Calculated properties

[PBEsol] PtSiTi (F-43m): formation enthalpy = -0.99 eV atom⁻¹